Computed values

Task: estimate the LDA result for Na2TeI6 (P-31m) (remark: without LO-TO splitting).
Answer: top zone-centre optical mode 184 1/cm